Calculations on Ca impurity in OsAl (space group Pm-3m, cubic) (Δμ_i ≤ 0 and vacancy E_f ≥ 0 as the only bounds on the rich limits, no limits from other compounds) with optB86b-vdW on r²SCAN geometries (remark: the same calculation in r2SCAN missed its lab check; this route is in doubt) yield an equilibrium activation energy Q for diffusion via Os vacancies in the Os-rich limit, measured from its lowest-energy site of 3.78 eV, an equilibrium activation energy for diffusion by the Al vacancy mechanism, relative to its most stable site (Os-rich limit) of 6.24 eV, an equilibrium activation energy for diffusion by the Os vacancy mechanism, relative to its most stable site (Al-rich limit) of 3.04 eV and an equilibrium activation energy Q for diffusion via Al vacancies in the Al-rich limit, measured from its lowest-energy site of 8.45 eV.